When interstitial C at the asymmetric 52.2° grain boundary (3 -4 0)/(2 -11 10) (Σ75) in fcc Cu (site ranked 64 of 70 from the most stable by a learned potential, 1.04 solute atoms per nm²) is calculated with RPBE (remark: not checked against measurements; may depend on the cell's size), the segregation energy from its most stable site in bulk Cu (negative if bound) is -0.12 eV.